Cs2NaInCl6 [Fm-3m], (110) surface, 7.4 Å film
functional: PBEsol+D3
remark: doubtful: it includes the strain energy of another functional's geometry
surface energy: 0.36 J/m²

1T-platinum diselenide, Va$_\text{Pt}^{×}$, under +1.5% of biaxial strain in the (0001) plane, 27-atom cell
functional: GFN1-xTB (tight binding)
remark: doubtful: the average over energy may be far from the value at the Fermi level itself, and can even change the other way
density of states within about 0.4 eV of the Fermi level: 0.131 states/eV per atom

Sn$_2$S$_3$Se [Cm]
functional: rev-vdW-DF2
energy of formation: -0.46 eV per atom

vanadium diselenide (VSe$_2$) [P$\bar{3}$m1]
functional: vdW-DF-cx
density of states within about 0.2 eV of the Fermi level: 0.796 states/eV per atom
mean Fermi velocity: 3.062 10⁵ m/s
largest spin moment on one atom: 0.000 μB

Pb$_2$SSe (100) surface [P4/nmm], 6.4 Å film
functional: HSE06@PBE
ionization potential: 4.89 eV

AlGa3Te2SeS, sheet
functional: PBEsol
mean distance to the nearest neighbour: 2.461 Å
height between the outermost atoms: 4.928 Å
lattice constant a: 3.863 Å
lattice constant b: 6.677 Å
mean distance from Al to its 4 nearest neighbours: 2.445 Å
mean distance from Ga to its 4 nearest neighbours: 2.535 Å

Ge$_3$Si$_3$N$_8$ [R3], Ga$_\text{Si}$, 1 in 6
functional: PBE
lattice constant a: 9.508 Å
lattice constant c: 5.836 Å
mean distance from the doped site to its 4 nearest neighbours: 1.942 Å
change in volume per atom: 2.210 %

MoReS3Te [P3m1], neutral Te vacancy, 24-atom cell
functional: PBEsol
density of states within about 0.4 eV of the Fermi level: 0.284 states/eV per atom

TaNbAsP [Cm]
functional: r2SCAN
energy of formation: -0.88 eV per atom

Mn$_3$Fe$_3$Ge$_2$ [Amm2], Fe$_\text{Ge}^{×}$ (site 2 of 2), 32-atom cell, from the pure elements
functional: PBE
remark: doubtful
defect formation energy: 0.75 eV

Ga$_2$Ge$_2$O$_7$ [C2/c]
functional: LDA
theoretical band gap: 2.25 eV

TaNbC$_2$ (11$\bar{2}$0) surface [P$\bar{6}$m2], 7.4 Å film
functional: PBE+SOC
density of states within about 0.2 eV of the Fermi level: 0.527 states/eV per atom

WMo$_2$Si$_6$, (001) slab, about 10 Å thick ({100} on the underlying tetragonal axes)
functional: PBE
work function: 4.77 eV

defect chalcopyrite zinc thiogallate, Sb$_\text{Zn}$, 1 in 5
functional: mBJ
net spin moment of the cell: 1 μB
largest spin moment on one atom: 0.291 μB

Ru2FeSn [Fm-3m], (110) surface, 4.3 Å film
functional: PBEsol
net moment: 0.68 μB per atom

MgPbO$_2$ [P4mm], free-standing 2D crystal, 4 layers
functional: PBE+D3(BJ)
mean distance to the nearest neighbour: 2.099 Å
height between the outermost atoms: 14.78 Å
mean spacing of the layers: 4.403 Å